DFT results

| formula | system | method | remark | largest Hirshfeld spin of one atom, on Si (charge state 0) [μB] |
|---|---|---|---|---|
| Si vacancy with added H near the interface of SiO2 on Si(001) (model 3) | 3.4 Å into the Si from interface 1 | HSE | one site in one model; its rebonding leaves an atom further out short of a bond | 0.57 |